Computed values

DFT-LDA predicts that orthorhombic Pb2ZrTiO6 (space group Pmm2, orthorhombic) (+1.5% biaxial strain in the (010) plane) has a ΔE vs. the undeformed cell of 3.931 meV per atom and an avg. in-plane stress (+ = tension) of 3.003 GPa.
PET-OMAD-S (machine-learned potential) gives spinel CoNi2S4 (+2.4% biaxial strain in the (001) plane) a ΔE vs. the undeformed cell of 13.79 meV per atom and an avg. in-plane stress (+ = tension) of 5.633 GPa.
MACE-MPA-0 (machine-learned potential) gives Sn2GeSiO8 (space group Pm) (+0.5% biaxial strain in the (001) plane) a ΔE vs. the undeformed cell of 0.504 meV per atom and an avg. in-plane stress (+ = tension) of 1.516 GPa.
GFN1-xTB (tight binding) gives rhombohedral ordered Ga0.75Al0.25As (space group R3m, rhombohedral) (+1.5% uniaxial strain along [1-100]) a ΔE vs. the undeformed cell of 1.258 meV per atom and a uniaxial tensile stress (negative in compression) of 1.161 GPa.
GGA-PBEsol gives trigonal Sn3N4 (space group P31c, trigonal) (-1.2% uniaxial strain along [1-100]) a ΔE vs. the undeformed cell of 0.901 meV per atom and a uniaxial tensile stress (negative in compression) of -1.372 GPa.
SevenNet-l3i5 (machine-learned potential) predicts that trigonal ordered Hg0.5Zn0.5S (space group P3m1, trigonal) (+3% uniaxial strain along [11-20]) has a ΔE vs. the undeformed cell of 2.996 meV per atom and a uniaxial tensile stress (negative in compression) of 1.359 GPa.
Stillinger-Weber (force field) predicts that trigonal ordered CdS0.5Se0.5 (space group P3m1, trigonal) (-1.5% biaxial strain in the (0001) plane) has a ΔE vs. the undeformed cell of 4.755 meV per atom and an avg. in-plane stress (+ = tension) of -1.972 GPa.
GGA-PBEsol gives monoclinic ZnWO4 (+3% shear strain between [100] and [010]) a ΔE vs. the undeformed cell of 1.004 meV per atom and a shearing stress (τ) of 0.978 GPa.
SevenNet-l3i5 (machine-learned potential) gives AcH2 (space group Fm-3m) (-0.75% uniaxial strain along [111]) a ΔE vs. the undeformed cell of 0.075 meV per atom and a uniaxial tensile stress (negative in compression) of -0.196 GPa.
PET-OMAD-S (machine-learned potential) predicts that white tin (Sn) (-2.4% uniaxial strain along [110]) has a ΔE vs. the undeformed cell of 2.825 meV per atom and a uniaxial tensile stress (negative in compression) of -1.465 GPa.
r²SCAN gives 3R-CuAlO2 (-1.6% biaxial strain in the (0001) plane) a ΔE vs. the undeformed cell of 7.012 meV per atom and an avg. in-plane stress (+ = tension) of -6.545 GPa.
PET-OMat-S+D3(BJ) (machine-learned potential) predicts that orthorhombic Sr2HfTiO6 (space group Amm2, orthorhombic) (-1.5% biaxial strain in the (001) plane) has a ΔE vs. the undeformed cell of 5.975 meV per atom and an avg. in-plane stress (+ = tension) of -4.949 GPa.
DFT-LDA predicts that monoclinic NbSnS2Se2 (space group P2/m, monoclinic) (-0.8% biaxial strain in the (100) plane) (remark: doubtful) has a ΔE vs. the undeformed cell of 0.802 meV per atom.
PBE+D3(BJ) predicts that BaMg2Bi2 (space group P-3m1) (+1.5% biaxial strain in the (0001) plane) has a ΔE vs. the undeformed cell of 3.226 meV per atom and an avg. in-plane stress (+ = tension) of 1.032 GPa.
PET-OMAD-S (machine-learned potential) gives orthorhombic YAl2GaN4 (space group Cmmm, orthorhombic) (+4.5% biaxial strain in the (010) plane) a ΔE vs. the undeformed cell of 27.27 meV per atom and an avg. in-plane stress (+ = tension) of 8.636 GPa.
MACE-MPA-0 (machine-learned potential) gives trigonal Rh3Si2 (space group P-3m1, trigonal) (+2% biaxial strain in the (0001) plane) a ΔE vs. the undeformed cell of 10.23 meV per atom and an avg. in-plane stress (+ = tension) of 5.829 GPa.
MACE-MPA-0 (machine-learned potential) predicts that orthorhombic PtSi (space group Pnma) (-1.5% biaxial strain in the (010) plane) has a ΔE vs. the undeformed cell of 5.349 meV per atom and an avg. in-plane stress (+ = tension) of -3.779 GPa.
GGA-PBEsol gives orthorhombic BiScO3 (space group Pnma, orthorhombic) (+1.5% uniaxial strain along [100]) a ΔE vs. the undeformed cell of 1.570 meV per atom and a uniaxial tensile stress (negative in compression) of 2.793 GPa.
GGA-PBEsol gives rhombohedral ordered Ge0.75Si0.25 (space group R-3m, rhombohedral) (+2% biaxial strain in the (0001) plane) a ΔE vs. the undeformed cell of 9.028 meV per atom and an avg. in-plane stress (+ = tension) of 3.274 GPa.
vdW-DF-cx predicts that trigonal K2PdC2 (space group P-3m1, trigonal) (+2.4% uniaxial strain along [0001], other dimensions held) has a ΔE vs. the undeformed cell of 10.72 meV per atom and a uniaxial tensile stress (negative in compression) of 5.665 GPa.
PET-OMat-S (machine-learned potential) gives monoclinic PtNiGe (space group Pm, monoclinic) (-1.6% biaxial strain in the (010) plane) a ΔE vs. the undeformed cell of 2.352 meV per atom and an avg. in-plane stress (+ = tension) of -1.755 GPa.
PET-MAD-S 1.6 (machine-learned potential) gives a two-dimensional structure of SnPtS2Se2 (-1.2% biaxial strain in its plane) a ΔE vs. the undeformed cell of 3.530 meV per atom and an average in-plane stress σ2D (+ tensile, − compressive) of -1.206 N/m.
SevenNet-0 (machine-learned potential) predicts that monoclinic Zr2TiN3 (space group P21/m, monoclinic) (+2% biaxial strain in the (010) plane) has a ΔE vs. the undeformed cell of 10.60 meV per atom and an avg. in-plane stress (+ = tension) of 7.208 GPa.
GGA-PBEsol predicts that rhombohedral Mn2ZrTiO6 (space group R3, rhombohedral) (+3.6% biaxial strain in the (0001) plane, other dimensions held) (remark: not the ground state; doubtful) has a ΔE vs. the undeformed cell of 32.60 meV per atom.
MACE-MPA-0 (machine-learned potential) predicts that TiMoAl6 (space group P4/mmm) (+2% uniaxial strain along [001]) has a ΔE vs. the undeformed cell of 4.799 meV per atom and a uniaxial tensile stress (negative in compression) of 5.066 GPa.
SevenNet-l3i5 (machine-learned potential) predicts that triclinic Bi3AsO7 (space group P-1, triclinic) (-1% biaxial strain in the (001) plane) has a ΔE vs. the undeformed cell of 1.290 meV per atom and an avg. in-plane stress (+ = tension) of -1.434 GPa.
DFT-LDA predicts that a two-dimensional structure of Bi2Te3 (+0.75% biaxial strain in its plane) has a ΔE vs. the undeformed cell of 0.900 meV per atom and an average in-plane stress σ2D (+ tensile, − compressive) of 0.567 N/m.
GGA-PBEsol gives Na2SnWO6 (space group R-3) (-1.5% biaxial strain in the (0001) plane) a ΔE vs. the undeformed cell of 5.010 meV per atom and an avg. in-plane stress (+ = tension) of -4.374 GPa.
GGA-PBE predicts that orthorhombic SrAl2TiO6 (space group Imm2, orthorhombic) (-2% biaxial strain in the (010) plane) has a ΔE vs. the undeformed cell of 8.523 meV per atom and an avg. in-plane stress (+ = tension) of -6.429 GPa.
PET-OMAD-S (machine-learned potential) predicts that tetragonal AgReO4 (space group I41/a, tetragonal) (+3.6% biaxial strain in the (100) plane) has a ΔE vs. the undeformed cell of 6.207 meV per atom and an avg. in-plane stress (+ = tension) of 1.833 GPa.
GGA-PBEsol gives tetragonal KLaSn2O6 (space group P4/mmm, tetragonal) (+0.8% biaxial strain in the (001) plane) a ΔE vs. the undeformed cell of 1.624 meV per atom and an avg. in-plane stress (+ = tension) of 2.433 GPa.
GGA-PBEsol gives rhombohedral In6WO12 (space group R-3, rhombohedral) (+1% uniaxial strain along [1-100]) a ΔE vs. the undeformed cell of 0.538 meV per atom and a uniaxial tensile stress (negative in compression) of 1.536 GPa.